Calculated properties

Q: What does MS0 give for Ga2PtZr (Cmcm)?
A: The DOS near EF (about ±0.4 eV) is 0.394 states/eV per atom.

Task: estimate the HSE06 hybrid DFT result for Nb4V2CN5 (P3m1).
Answer: DOS near EF (about ±0.4 eV) 0.236 states/eV per atom

Task: estimate the r2SCAN meta-GGA result for Sn2Sr2AsP (Pm).
Answer: DOS near EF (about ±0.4 eV) 0.413 states/eV per atom and ω_max(Γ) of the simulation cell 250.3 cm^-1

Task: estimate the r2SCAN meta-GGA result for PtDySb (F-43m).
Answer: DOS near EF (about ±0.4 eV) 1.452 states/eV per atom, degree of spin polarisation around EF -91.32 % and largest on-site spin moment 4.775 μ_B

Task: estimate the DFT (PBEsol) result for Zr2As2TeSe (Imm2).
Answer: DOS near EF (about ±0.4 eV) 0.182 states/eV per atom

Task: estimate the r2SCAN meta-GGA result for Ru2SrSi2 (I4/mmm).
Answer: DOS near EF (about ±0.4 eV) 0.373 states/eV per atom and ω_max(Γ) of the simulation cell 423.7 cm^-1

Task: estimate the r2SCAN meta-GGA result for Al6RhNi3 (Amm2).
Answer: DOS near EF (about ±0.4 eV) 0.332 states/eV per atom, ω_max(Γ) of the simulation cell 401.6 cm^-1 and ΔH_mix relative to Ni2Al3 (I4/mmm) and Rh2Al3 (I4/mmm) 10.52 meV/atom

Task: estimate the DFT (PBEsol) result for Al9HfTa2 (Fmmm).
Answer: DOS near EF (about ±0.4 eV) 0.242 states/eV per atom, shear modulus (VRH average) 102.8 GPa, polycrystalline Young's modulus (Hill) 243.8 GPa, Poisson's ratio from the Hill-averaged bulk and shear moduli 0.186, aggregate compressional wave velocity VP 6.272 km/s and isotropic aggregate VS 3.894 km/s

Task: estimate the r2SCAN meta-GGA result for PdZr2Si2 (C2/m).
Answer: DOS near EF (about ±0.4 eV) 0.563 states/eV per atom and ω_max(Γ) of the simulation cell 434.0 cm^-1

Q: What does SCAN give for ordered NiGe0.5Si0.5 (Pmn21)?
A: The DOS near EF (about ±0.4 eV) is 0.274 states/eV per atom.

Q: What does r2SCAN+SOC give for La3P2Se (C2/m)?
A: The DOS near EF (about ±0.4 eV) is 0.329 states/eV per atom.

Q: What does r2SCAN+SOC give for barium monosilicide (BaSi) (Pnma)?
A: The DOS near EF (about ±0.4 eV) is 0.354 states/eV per atom.

Task: estimate the r2SCAN+rVV10 result for Li2RuSc3 (P4/mmm).
Answer: DOS near EF (about ±0.4 eV) 0.766 states/eV per atom, degree of spin polarisation around EF 15.68 % and largest on-site spin moment 0.519 μ_B

Task: estimate the r2SCAN meta-GGA result for Zn2WSc3 (P4/mmm).
Answer: DOS near EF (about ±0.4 eV) 1.031 states/eV per atom and ω_max(Γ) of the simulation cell 259.6 cm^-1

Q: What does HSE06 hybrid DFT give for Cu4ScMg (F-43m)?
A: The DOS near EF (about ±0.4 eV) is 0.397 states/eV per atom.

Q: What does r2SCAN meta-GGA give for AlRu4Ge3 (Im-3m)?
A: The DOS near EF (about ±0.4 eV) is 0.280 states/eV per atom, the shear modulus (VRH average) is 88.77 GPa, the polycrystalline Young's modulus (Hill) is 236.6 GPa, the ω_max(Γ) of the simulation cell is 316.9 cm^-1, the ΔH_mix relative to RuAl (Pm-3m) and RuGe (Pm-3m) is -30.94 meV/atom and the Poisson's ratio from the Hill-averaged bulk and shear moduli is 0.333.

Task: estimate the DFT-LDA result for Ti4As4TeSe3 (C2).
Answer: DOS near EF (about ±0.4 eV) 0.240 states/eV per atom

Task: estimate the HISS result for Sm2Rh6BC (Fm-3m).
Answer: DOS near EF (about ±0.4 eV) 0.973 states/eV per atom, degree of spin polarisation around EF 91.56 % and largest on-site spin moment 5.245 μ_B

Task: estimate the r2SCAN meta-GGA result for TiZrHfN3 (P-6m2).
Answer: DOS near EF (about ±0.4 eV) 0.276 states/eV per atom

Q: What does r2SCAN+rVV10 give for Sc6Au4AlIn (I4/mmm)?
A: The DOS near EF (about ±0.4 eV) is 0.640 states/eV per atom.

Task: estimate the LDA (VWN) result for RuWTa4 (P4/mmm).
Answer: DOS near EF (about ±0.4 eV) 0.590 states/eV per atom

Q: What does WC give for Cr (Im-3m)?
A: The DOS near EF (about ±0.4 eV) is 0.752 states/eV per atom.

Q: What does r2SCAN meta-GGA give for PdTiSi (P-6m2)?
A: The DOS near EF (about ±0.4 eV) is 0.536 states/eV per atom, the unscreened plasma energy averaged over polarisation directions is 3.857 eV, the in-plane Drude plasma frequency is 2.777 eV, the intraband plasma energy for polarisation parallel to the c axis is 5.404 eV, the directionally averaged resistivity–mean free path product is 15.95 10⁻¹⁶ Ω m² and the (ρλ)_ab is 28.27 10⁻¹⁶ Ω m².

Task: estimate the DFT-LDA result for Mg3Al3Sb3SO2 (Cm) (remark: doubtful: the cell's symmetry or starting geometry may have kept it from a lower structure).
Answer: DOS near EF (about ±0.4 eV) 0.112 states/eV per atom